Calculated properties

1. low-density non-crystalline InGaZnO4 (mass density 4.75 g/cm³), O atom (neighbours Ga at 1.86 Å (which has 4 O), Ga at 1.87 Å (3 O), Ga at 1.94 Å (4 O); 3.0 Å from the defect) at an O vacancy (charge +1; the missing O was bonded to 1 Ga and 2 Zn; nearest metals Ga at 1.8 Å, Zn at 2.6 Å, Zn at 2.8 Å, In at 3.0 Å and Ga at 3.7 Å): r2SCAN (remark: not checked against measurements; a learned potential made the glass; this form is never the stable one in HSE06) ¹⁷O a_iso -45.5 MHz, smallest-magnitude principal value of the ¹⁷O hyperfine tensor -33.7 MHz, ¹⁷O hyperfine tensor eigenvalue of second-largest magnitude -33.9 MHz, principal ¹⁷O hyperfine coupling constant of largest magnitude -68.7 MHz